Relaxed structures from a DFT study of Au on Pt's site at the 1/2⟨110⟩ edge dislocation in Pt (Fm-3m)

They can include metastable forms and reference structures, such as a clean host or a free molecule. Learned potentials proposed many of the starting structures, and made any amorphous part.

The defect in the dipole's cell (AuPt743), relaxed in PBEsol with the first 506 atoms held:
744
Lattice="43.3988 0 0 0.072 27.0599 2.4003 0 0 9.6012" pbc="T T T"
Pt 17.412 1.173 0.75
Pt 43.316 1.232 0.742
Pt 14.518 1.335 0.722
Pt 2.809 1.381 0.715
Pt 5.726 1.518 0.681
Pt 11.602 1.488 0.688
Pt 8.665 1.58 0.66
Pt 23.445 7.534 0.747
Pt 37.28 7.6 0.739
Pt 20.682 7.667 0.737
Pt 40.041 7.738 0.734
Pt 17.937 7.819 0.743
Pt 42.781 7.883 0.747
Pt 37.563 0.927 0.787
Pt 40.439 1.08 0.767
Pt 26.212 7.436 0.76
Pt 28.977 7.391 0.767
Pt 31.743 7.41 0.764
Pt 34.511 7.485 0.752
Pt 2.082 8.025 0.79
Pt 15.229 7.973 0.779
Pt 12.57 8.113 0.848
Pt 4.732 8.146 0.865
Pt 9.952 8.165 0.94
Pt 7.347 8.165 0.953
Pt 4.16 3.632 1.438
Pt 13.181 3.594 1.448
Pt 7.147 3.736 1.368
Pt 10.206 3.72 1.379
Pt 38.896 3.206 1.547
Pt 18.976 3.287 1.53
Pt 16.093 3.446 1.497
Pt 41.762 3.354 1.523
Pt 1.244 3.5 1.489
Pt 36.039 3.062 1.568
Pt 27.621 9.682 1.561
Pt 30.361 9.668 1.561
Pt 33.1 9.714 1.558
Pt 24.885 9.754 1.558
Pt 35.837 9.81 1.553
Pt 22.155 9.873 1.556
Pt 38.565 9.943 1.554
Pt 19.439 10.027 1.564
Pt 41.279 10.098 1.567
Pt 16.738 10.197 1.588
Pt 0.58 10.257 1.594
Pt 3.273 10.402 1.622
Pt 14.047 10.358 1.616
Pt 5.969 10.489 1.647
Pt 11.354 10.469 1.641
Pt 38.444 16.843 1.582
Pt 41.15 17.002 1.604
Pt 0.471 17.15 1.611
Pt 16.879 17.1 1.604
Pt 14.154 17.236 1.605
Pt 3.203 17.269 1.608
Pt 5.941 17.346 1.603
Pt 11.42 17.329 1.602
Pt 8.681 17.368 1.6
Pt 8.66 10.507 1.666
Pt 8.688 5.866 1.974
Pt 5.533 5.843 2.118
Pt 2.531 5.758 2.249
Pt 11.842 5.82 2.151
Pt 20.533 5.422 2.327
Pt 37.377 5.354 2.34
Pt 40.203 5.492 2.32
Pt 17.694 5.571 2.301
Pt 43.044 5.632 2.295
Pt 14.817 5.712 2.26
Pt 4.418 26.31 2.348
Pt 28.963 5.125 2.381
Pt 31.757 5.147 2.376
Pt 26.166 5.177 2.37
Pt 34.561 5.232 2.36
Pt 23.356 5.284 2.35
Pt 34.446 12.041 2.363
Pt 37.163 12.164 2.366
Pt 39.872 12.318 2.374
Pt 18.147 12.415 2.383
Pt 42.578 12.48 2.388
Pt 1.885 12.632 2.4
Pt 15.444 12.582 2.395
Pt 4.597 12.744 2.408
Pt 12.735 12.714 2.404
Pt 7.311 12.796 2.412
Pt 10.022 12.786 2.411
Pt 39.657 19.212 2.425
Pt 15.608 19.448 2.42
Pt 42.407 19.356 2.429
Pt 1.774 19.486 2.419
Pt 4.543 19.587 2.405
Pt 7.31 19.64 2.396
Pt 10.076 19.632 2.397
Pt 12.842 19.562 2.407
Pt 39.183 25.865 2.411
Pt 42.058 26.018 2.387
Pt 15.921 26.121 2.374
Pt 1.537 26.17 2.368
Pt 13.036 26.275 2.353
Pt 1.36 1.307 3.129
Pt 15.967 1.255 3.136
Pt 13.063 1.415 3.107
Pt 4.264 1.453 3.1
Pt 10.136 1.548 3.07
Pt 7.193 1.566 3.065
Pt 35.895 7.538 3.145
Pt 22.062 7.597 3.141
Pt 19.306 7.742 3.137
Pt 38.662 7.667 3.135
Pt 41.415 7.81 3.138
Pt 36.123 0.852 3.197
Pt 39.002 1.004 3.178
Pt 41.877 1.156 3.155
Pt 27.594 7.406 3.165
Pt 30.36 7.392 3.167
Pt 33.126 7.441 3.159
Pt 24.828 7.48 3.154
Pt 16.577 7.897 3.157
Pt 0.738 7.955 3.165
Pt 13.893 8.047 3.209
Pt 3.413 8.092 3.224
Pt 38.496 14.54 3.175
Pt 41.202 14.703 3.189
Pt 16.824 14.803 3.191
Pt 0.512 14.858 3.198
Pt 14.113 14.948 3.196
Pt 3.228 14.984 3.2
Pt 11.395 15.045 3.199
Pt 5.949 15.063 3.201
Pt 8.673 15.086 3.201
Pt 40.861 21.53 3.245
Pt 0.288 21.669 3.225
Pt 3.105 21.793 3.205
Pt 14.31 21.76 3.21
Pt 5.91 21.883 3.187
Pt 8.705 21.911 3.182
Pt 11.502 21.864 3.191
Pt 6.042 8.174 3.312
Pt 11.258 8.158 3.294
Pt 8.649 8.152 3.365
Pt 5.642 3.694 3.805
Pt 8.679 3.743 3.753
Pt 11.704 3.664 3.817
Pt 20.412 3.208 3.944
Pt 40.328 3.28 3.936
Pt 17.537 3.367 3.915
Pt 43.2 3.428 3.908
Pt 14.642 3.522 3.876
Pt 2.696 3.568 3.866
Pt 34.614 2.997 3.978
Pt 37.467 3.132 3.958
Pt 26.252 9.711 3.96
Pt 28.991 9.667 3.962
Pt 31.731 9.684 3.96
Pt 23.519 9.808 3.956
Pt 34.469 9.757 3.956
Pt 20.795 9.947 3.958
Pt 37.202 9.873 3.952
Pt 39.924 10.019 3.959
Pt 18.087 10.111 3.975
Pt 42.631 10.178 3.98
Pt 1.927 10.334 4.009
Pt 15.392 10.281 4.002
Pt 12.701 10.422 4.028
Pt 4.62 10.455 4.034
Pt 39.795 16.923 3.995
Pt 42.508 17.078 4.01
Pt 1.836 17.214 4.011
Pt 15.518 17.173 4.006
Pt 4.572 17.314 4.006
Pt 12.788 17.289 4.004
Pt 7.311 17.365 4.002
Pt 10.051 17.356 4.001
Pt 39.298 23.667 4.043
Pt 42.165 23.816 4.018
Pt 15.818 23.917 4.005
Pt 1.624 23.961 3.997
Pt 4.471 24.086 3.977
Pt 12.964 24.055 3.982
Pt 7.304 24.162 3.959
Pt 10.127 24.151 3.961
Pt 7.317 10.505 4.061
Pt 10.005 10.495 4.056
Pt 7.119 5.864 4.41
Pt 10.266 5.852 4.442
Pt 4.008 5.808 4.603
Pt 13.348 5.773 4.622
Pt 21.946 5.351 4.739
Pt 38.789 5.422 4.731
Pt 19.116 5.496 4.715
Pt 16.263 5.643 4.684
Pt 41.62 5.563 4.709
Pt 1.079 5.698 4.677
Pt 11.596 26.341 4.74
Pt 5.856 26.368 4.736
Pt 8.725 26.417 4.723
Pt 30.359 5.126 4.781
Pt 24.762 5.225 4.761
Pt 33.158 5.183 4.77
Pt 35.968 5.289 4.751
Pt 35.806 12.097 4.764
Pt 38.518 12.239 4.769
Pt 19.498 12.329 4.777
Pt 41.225 12.399 4.781
Pt 16.796 12.501 4.79
Pt 0.532 12.559 4.795
Pt 3.24 12.694 4.805
Pt 14.09 12.654 4.8
Pt 5.954 12.777 4.811
Pt 8.666 12.799 4.812
Pt 11.379 12.758 4.808
Pt 38.292 19.139 4.814
Pt 41.029 19.284 4.829
Pt 0.39 19.424 4.825
Pt 3.159 19.541 4.813
Pt 14.225 19.51 4.814
Pt 5.927 19.62 4.8
Pt 8.693 19.644 4.795
Pt 11.458 19.604 4.801
Pt 37.743 25.79 4.824
Pt 40.621 25.941 4.799
Pt 17.364 26.039 4.785
Pt 0.098 26.094 4.778
Pt 2.978 26.243 4.759
Pt 14.478 26.2 4.764
Pt 43.316 1.232 5.543
Pt 14.518 1.335 5.522
Pt 2.809 1.381 5.516
Pt 5.725 1.518 5.482
Pt 11.602 1.488 5.488
Pt 8.665 1.58 5.461
Pt 23.445 7.534 5.547
Pt 37.28 7.6 5.54
Pt 20.682 7.667 5.538
Pt 40.041 7.738 5.535
Pt 17.937 7.819 5.544
Pt 42.781 7.883 5.548
Pt 37.563 0.927 5.588
Pt 40.439 1.08 5.568
Pt 17.412 1.173 5.55
Pt 26.212 7.436 5.561
Pt 28.977 7.391 5.568
Pt 31.743 7.41 5.564
Pt 34.511 7.485 5.552
Pt 2.082 8.025 5.591
Pt 15.229 7.973 5.579
Pt 12.57 8.113 5.649
Pt 37.144 14.462 5.569
Pt 39.849 14.621 5.582
Pt 18.177 14.72 5.586
Pt 42.556 14.782 5.594
Pt 1.869 14.926 5.6
Pt 15.47 14.881 5.594
Pt 4.588 15.03 5.601
Pt 12.755 15.003 5.598
Pt 7.311 15.082 5.602
Pt 10.034 15.073 5.6
Pt 42.275 21.6 5.635
Pt 1.698 21.734 5.615
Pt 15.719 21.695 5.622
Pt 4.509 21.844 5.595
Pt 12.904 21.818 5.6
Pt 7.308 21.906 5.583
Pt 10.102 21.896 5.585
Pt 4.732 8.146 5.665
Pt 9.952 8.165 5.741
Pt 39.442 21.459 5.657
Pt 7.347 8.165 5.753
Pt 4.16 3.632 6.238
Pt 13.181 3.594 6.249
Pt 7.147 3.735 6.168
Pt 10.206 3.72 6.18
Pt 38.896 3.205 6.348
Pt 18.976 3.287 6.331
Pt 16.093 3.446 6.298
Pt 41.762 3.354 6.324
Pt 1.244 3.5 6.29
Pt 36.039 3.062 6.368
Pt 27.621 9.682 6.362
Pt 30.361 9.668 6.362
Pt 33.1 9.714 6.358
Pt 24.885 9.754 6.358
Pt 35.837 9.81 6.354
Pt 22.155 9.873 6.356
Pt 38.565 9.943 6.354
Pt 19.439 10.027 6.365
Pt 41.279 10.098 6.368
Pt 16.738 10.197 6.388
Pt 0.58 10.257 6.395
Pt 3.273 10.402 6.422
Pt 14.048 10.358 6.416
Pt 5.969 10.489 6.448
Pt 11.354 10.469 6.441
Pt 38.444 16.843 6.382
Pt 41.15 17.002 6.404
Pt 0.471 17.15 6.412
Pt 16.879 17.1 6.404
Pt 14.154 17.236 6.406
Pt 3.203 17.269 6.409
Pt 5.941 17.346 6.404
Pt 11.42 17.329 6.403
Pt 8.681 17.368 6.401
Pt 40.733 23.742 6.43
Pt 0.196 23.89 6.408
Pt 3.049 24.027 6.387
Pt 14.389 23.989 6.393
Pt 5.89 24.133 6.367
Pt 11.543 24.111 6.371
Pt 8.715 24.169 6.358
Pt 8.66 10.507 6.466
Pt 8.688 5.866 6.775
Pt 5.533 5.843 6.918
Pt 2.531 5.758 7.05
Pt 11.842 5.82 6.951
Pt 20.533 5.422 7.128
Pt 37.377 5.354 7.141
Pt 40.203 5.492 7.121
Pt 17.694 5.571 7.102
Pt 43.044 5.632 7.095
Pt 14.817 5.712 7.061
Pt 4.418 26.31 7.148
Pt 7.292 26.408 7.126
Pt 10.159 26.393 7.129
Pt 28.963 5.125 7.181
Pt 31.757 5.147 7.177
Pt 26.166 5.177 7.171
Pt 34.561 5.232 7.161
Pt 23.356 5.284 7.151
Pt 34.446 12.041 7.163
Pt 37.163 12.164 7.166
Pt 39.872 12.318 7.175
Pt 18.147 12.415 7.183
Pt 42.578 12.48 7.188
Pt 1.885 12.632 7.2
Pt 15.444 12.582 7.196
Pt 4.597 12.744 7.208
Pt 12.735 12.714 7.205
Pt 7.311 12.796 7.213
Pt 10.022 12.786 7.211
Pt 39.657 19.212 7.225
Pt 15.608 19.448 7.22
Pt 42.407 19.356 7.229
Pt 1.774 19.486 7.22
Pt 4.543 19.587 7.206
Pt 7.31 19.64 7.197
Pt 10.076 19.632 7.197
Pt 12.842 19.562 7.208
Pt 39.183 25.865 7.211
Pt 42.058 26.018 7.188
Pt 15.921 26.121 7.175
Pt 1.537 26.17 7.169
Pt 13.036 26.275 7.153
Pt 1.36 1.307 7.93
Pt 15.967 1.255 7.937
Pt 13.063 1.415 7.907
Pt 4.264 1.453 7.901
Pt 10.136 1.548 7.87
Pt 7.193 1.566 7.866
Pt 35.895 7.538 7.946
Pt 22.062 7.597 7.942
Pt 19.306 7.742 7.938
Pt 38.662 7.667 7.936
Pt 41.415 7.81 7.938
Pt 36.123 0.852 7.997
Pt 39.002 1.004 7.978
Pt 41.877 1.156 7.956
Pt 27.594 7.406 7.965
Pt 30.36 7.392 7.967
Pt 33.126 7.441 7.959
Pt 24.828 7.48 7.954
Pt 16.577 7.897 7.957
Pt 0.738 7.955 7.966
Pt 13.893 8.047 8.01
Pt 3.413 8.092 8.025
Pt 38.496 14.54 7.975
Pt 41.202 14.703 7.989
Pt 16.824 14.803 7.991
Pt 0.512 14.858 7.998
Pt 14.113 14.948 7.997
Pt 3.228 14.984 8.001
Pt 11.395 15.045 7.999
Pt 5.949 15.063 8.002
Pt 8.673 15.086 8.002
Pt 40.861 21.53 8.046
Pt 0.288 21.669 8.025
Pt 3.105 21.793 8.005
Pt 14.31 21.76 8.011
Pt 5.91 21.883 7.988
Pt 8.705 21.911 7.982
Pt 11.502 21.864 7.991
Pt 6.042 8.174 8.112
Pt 11.258 8.158 8.095
Pt 8.649 8.152 8.166
Pt 5.642 3.694 8.605
Pt 8.679 3.743 8.554
Pt 11.704 3.664 8.617
Pt 20.412 3.208 8.744
Pt 40.328 3.28 8.737
Pt 17.537 3.367 8.716
Pt 43.2 3.428 8.709
Pt 14.642 3.523 8.676
Pt 2.696 3.568 8.667
Pt 34.614 2.997 8.779
Pt 37.467 3.132 8.758
Pt 26.252 9.711 8.76
Pt 28.991 9.667 8.763
Pt 31.731 9.684 8.761
Pt 23.519 9.808 8.757
Pt 34.469 9.757 8.756
Pt 20.795 9.947 8.759
Pt 37.202 9.873 8.753
Pt 39.924 10.019 8.759
Pt 18.087 10.111 8.775
Pt 42.631 10.178 8.78
Pt 1.927 10.334 8.809
Pt 15.392 10.281 8.803
Pt 12.701 10.422 8.828
Pt 4.62 10.455 8.834
Pt 39.795 16.923 8.795
Pt 42.508 17.078 8.81
Pt 1.836 17.214 8.811
Pt 15.518 17.173 8.807
Pt 4.572 17.314 8.806
Pt 12.788 17.289 8.805
Pt 7.311 17.365 8.802
Pt 10.051 17.356 8.802
Pt 39.298 23.667 8.844
Pt 42.165 23.816 8.819
Pt 15.818 23.917 8.805
Pt 1.624 23.961 8.798
Pt 4.471 24.086 8.777
Pt 12.964 24.055 8.782
Pt 7.304 24.162 8.76
Pt 10.127 24.151 8.762
Pt 7.317 10.505 8.862
Pt 10.005 10.495 8.857
Pt 7.119 5.864 9.211
Pt 10.266 5.852 9.242
Pt 4.008 5.808 9.403
Pt 13.348 5.773 9.423
Pt 21.946 5.351 9.539
Pt 38.789 5.422 9.531
Pt 19.116 5.496 9.516
Pt 16.263 5.643 9.485
Pt 41.62 5.563 9.51
Pt 1.079 5.698 9.477
Pt 11.596 26.341 9.541
Pt 5.856 26.368 9.536
Pt 8.725 26.417 9.523
Pt 30.359 5.126 9.581
Pt 24.762 5.225 9.562
Pt 33.158 5.183 9.57
Pt 35.968 5.289 9.551
Pt 35.806 12.097 9.564
Pt 38.518 12.239 9.57
Pt 19.498 12.329 9.577
Pt 41.225 12.399 9.581
Pt 16.796 12.501 9.59
Pt 0.532 12.559 9.595
Pt 3.24 12.694 9.605
Pt 14.09 12.654 9.601
Pt 5.954 12.777 9.611
Pt 8.666 12.799 9.613
Pt 11.379 12.758 9.609
Pt 38.292 19.139 9.614
Pt 41.029 19.284 9.63
Pt 0.39 19.424 9.626
Pt 3.159 19.541 9.613
Pt 14.225 19.51 9.614
Pt 5.927 19.62 9.6
Pt 8.693 19.644 9.596
Pt 11.458 19.604 9.602
Pt 37.743 25.79 9.624
Pt 40.621 25.941 9.599
Pt 17.364 26.039 9.586
Pt 0.098 26.094 9.578
Pt 2.978 26.243 9.559
Pt 14.478 26.2 9.565
Pt 37.144 14.462 10.369
Pt 39.849 14.621 10.383
Pt 18.177 14.72 10.386
Pt 42.556 14.782 10.395
Pt 1.869 14.926 10.4
Pt 15.47 14.881 10.395
Pt 4.588 15.03 10.401
Pt 12.755 15.003 10.398
Pt 7.311 15.082 10.402
Pt 10.034 15.073 10.401
Pt 42.275 21.6 10.436
Pt 1.698 21.734 10.415
Pt 15.719 21.695 10.422
Pt 4.509 21.844 10.396
Pt 12.904 21.818 10.4
Pt 7.308 21.906 10.383
Pt 10.102 21.896 10.385
Pt 39.443 21.459 10.458
Pt 40.733 23.742 11.23
Pt 0.196 23.89 11.208
Pt 3.049 24.027 11.188
Pt 14.389 23.989 11.194
Pt 5.89 24.133 11.167
Pt 11.543 24.111 11.171
Pt 8.715 24.169 11.158
Pt 7.292 26.408 11.927
Pt 10.159 26.393 11.93
Pt 28.937 0.618 0.829
Pt 26.068 0.698 0.807
Pt 31.811 0.668 0.826
Pt 23.184 0.846 0.789
Pt 34.686 0.784 0.806
Pt 20.297 1.01 0.772
Pt 27.67 16.535 1.512
Pt 30.358 16.524 1.503
Pt 24.971 16.617 1.535
Pt 33.055 16.571 1.53
Pt 27.537 2.886 1.596
Pt 30.359 2.871 1.601
Pt 33.191 2.942 1.587
Pt 24.702 2.988 1.574
Pt 21.847 3.129 1.553
Pt 35.749 16.688 1.554
Pt 22.282 16.771 1.561
Pt 19.587 16.938 1.588
Pt 29.023 18.879 2.204
Pt 26.41 18.86 2.282
Pt 31.63 18.853 2.255
Pt 34.261 18.931 2.34
Pt 29.001 11.948 2.362
Pt 26.278 11.994 2.364
Pt 31.725 11.966 2.362
Pt 23.559 12.096 2.365
Pt 20.85 12.245 2.371
Pt 23.78 19.004 2.355
Pt 36.936 19.065 2.397
Pt 21.092 19.152 2.404
Pt 18.362 19.305 2.423
Pt 24.591 25.637 2.442
Pt 36.303 25.716 2.437
Pt 21.693 25.795 2.416
Pt 18.806 25.959 2.395
Pt 27.529 25.483 2.476
Pt 30.488 25.484 2.496
Pt 33.404 25.577 2.464
Pt 27.504 0.642 3.218
Pt 30.368 0.624 3.23
Pt 33.247 0.721 3.219
Pt 24.63 0.766 3.197
Pt 21.74 0.929 3.183
Pt 18.855 1.092 3.163
Pt 27.652 14.247 3.154
Pt 30.364 14.234 3.152
Pt 24.937 14.325 3.159
Pt 33.078 14.283 3.155
Pt 35.79 14.391 3.164
Pt 22.23 14.466 3.167
Pt 19.528 14.634 3.18
Pt 17.13 21.625 3.233
Pt 22.824 21.337 3.285
Pt 35.137 21.265 3.317
Pt 38.019 21.389 3.271
Pt 19.961 21.478 3.253
Pt 25.773 21.209 3.4
Pt 32.146 21.187 3.443
Pt 29.04 21.165 3.612
Pt 29.013 16.523 3.901
Pt 31.706 16.539 3.917
Pt 26.32 16.56 3.93
Pt 34.402 16.622 3.942
Pt 23.627 16.687 3.947
Pt 26.121 2.93 3.985
Pt 28.948 2.865 4.001
Pt 31.772 2.897 3.995
Pt 23.276 3.055 3.964
Pt 37.095 16.764 3.969
Pt 20.937 16.854 3.976
Pt 18.235 17.021 3.999
Pt 18.684 23.763 4.028
Pt 27.457 23.295 4.145
Pt 33.51 23.399 4.13
Pt 24.471 23.451 4.094
Pt 36.418 23.522 4.079
Pt 21.563 23.606 4.055
Pt 30.539 23.308 4.193
Pt 27.724 18.87 4.622
Pt 30.326 18.859 4.618
Pt 25.103 18.924 4.72
Pt 32.942 18.88 4.701
Pt 27.565 5.142 4.777
Pt 30.363 11.949 4.762
Pt 24.917 12.038 4.765
Pt 27.639 11.963 4.763
Pt 33.086 11.997 4.763
Pt 22.204 12.166 4.768
Pt 35.592 18.996 4.772
Pt 22.442 19.076 4.785
Pt 19.732 19.229 4.818
Pt 16.987 19.379 4.824
Pt 26.061 25.545 4.848
Pt 23.141 25.713 4.832
Pt 20.248 25.878 4.807
Pt 28.998 25.449 4.881
Pt 31.947 25.52 4.887
Pt 34.856 25.646 4.853
Pt 28.934 0.616 5.63
Pt 26.07 0.697 5.609
Pt 31.801 0.661 5.624
Pt 23.189 0.845 5.589
Pt 34.685 0.784 5.608
Pt 20.299 1.01 5.574
Pt 29.008 14.231 5.553
Pt 31.721 14.25 5.553
Pt 26.294 14.278 5.557
Pt 34.435 14.33 5.559
Pt 23.583 14.39 5.563
Pt 20.879 14.548 5.573
Pt 18.545 21.553 5.644
Pt 24.273 21.268 5.716
Pt 36.584 21.324 5.691
Pt 21.385 21.406 5.67
Pt 33.663 21.22 5.767
Pt 27.39 21.185 5.892
Pt 30.617 21.167 5.943
Pt 27.668 16.535 6.313
Pt 30.36 16.52 6.303
Pt 24.971 16.619 6.339
Pt 33.056 16.57 6.33
Pt 27.536 2.888 6.395
Pt 30.358 2.87 6.4
Pt 33.191 2.942 6.387
Pt 24.702 2.988 6.374
Pt 21.847 3.13 6.354
Pt 35.749 16.688 6.355
Pt 22.282 16.77 6.361
Pt 19.588 16.938 6.389
Pt 20.122 23.686 6.443
Pt 17.249 23.841 6.417
Pt 25.952 23.37 6.513
Pt 23.014 23.528 6.476
Pt 34.969 23.459 6.505
Pt 37.861 23.594 6.46
Pt 28.991 23.28 6.577
Pt 32.034 23.348 6.57
Pt 29.025 18.863 7
Pt 26.419 18.879 7.067
Pt 31.632 18.85 7.06
Pt 34.261 18.932 7.141
Pt 29.001 11.946 7.162
Pt 26.277 11.994 7.164
Pt 31.725 11.966 7.162
Pt 23.559 12.097 7.166
Pt 20.85 12.245 7.172
Pt 23.783 19.002 7.161
Pt 36.936 19.065 7.197
Pt 21.094 19.153 7.207
Pt 18.363 19.306 7.224
Pt 24.605 25.627 7.24
Pt 36.303 25.717 7.239
Pt 21.697 25.796 7.22
Pt 18.806 25.959 7.197
Pt 27.526 25.489 7.259
Pt 30.462 25.463 7.29
Pt 33.401 25.58 7.271
Pt 27.504 0.643 8.023
Pt 30.367 0.626 8.03
Pt 33.243 0.718 8.015
Pt 24.631 0.768 7.997
Pt 21.743 0.928 7.981
Pt 18.855 1.092 7.962
Pt 27.65 14.242 7.954
Pt 30.365 14.229 7.952
Pt 24.936 14.327 7.96
Pt 33.079 14.283 7.956
Pt 35.79 14.391 7.964
Pt 22.23 14.467 7.968
Pt 19.528 14.634 7.98
Pt 17.13 21.625 8.032
Pt 22.832 21.339 8.091
Pt 35.133 21.267 8.12
Pt 38.019 21.389 8.071
Pt 19.965 21.479 8.056
Pt 25.778 21.217 8.156
Pt 29.019 21.16 8.33
Pt 32.14 21.187 8.257
Pt 29.018 16.507 8.701
Pt 31.707 16.538 8.717
Pt 26.318 16.563 8.726
Pt 34.403 16.623 8.743
Pt 23.626 16.692 8.749
Pt 26.122 2.931 8.786
Pt 28.947 2.867 8.801
Pt 31.773 2.898 8.795
Pt 23.276 3.056 8.764
Pt 37.095 16.764 8.769
Pt 20.936 16.854 8.776
Pt 18.235 17.021 8.799
Pt 18.683 23.763 8.829
Pt 27.462 23.308 8.934
Pt 24.486 23.45 8.898
Pt 33.506 23.399 8.935
Pt 36.419 23.522 8.879
Pt 21.567 23.606 8.858
Pt 30.512 23.298 8.993
Pt 27.726 18.836 9.413
Pt 30.323 18.864 9.418
Pt 25.114 18.939 9.522
Pt 32.941 18.879 9.503
Pt 27.565 5.141 9.578
Pt 30.363 11.947 9.563
Pt 24.917 12.039 9.565
Pt 27.639 11.962 9.564
Pt 33.086 11.997 9.563
Pt 22.204 12.167 9.569
Pt 35.592 18.996 9.573
Pt 22.447 19.079 9.587
Pt 19.732 19.229 9.618
Pt 16.986 19.378 9.624
Pt 23.149 25.712 9.629
Pt 20.25 25.877 9.607
Pt 26.07 25.546 9.656
Pt 28.991 25.451 9.689
Pt 31.933 25.515 9.68
Pt 34.855 25.646 9.652
Pt 29.008 14.229 10.354
Pt 26.294 14.278 10.357
Pt 31.721 14.25 10.354
Pt 34.435 14.331 10.36
Pt 23.582 14.391 10.363
Pt 20.879 14.549 10.374
Pt 18.542 21.552 10.443
Pt 24.295 21.274 10.519
Pt 36.588 21.324 10.49
Pt 21.385 21.406 10.469
Pt 33.664 21.219 10.567
Au 27.414 21.175 10.703
Pt 30.571 21.168 10.744
Pt 20.12 23.684 11.24
Pt 17.248 23.841 11.217
Pt 25.948 23.383 11.33
Pt 23.015 23.526 11.272
Pt 34.971 23.457 11.302
Pt 37.862 23.594 11.26
Pt 29.014 23.306 11.408
Pt 32.028 23.342 11.36
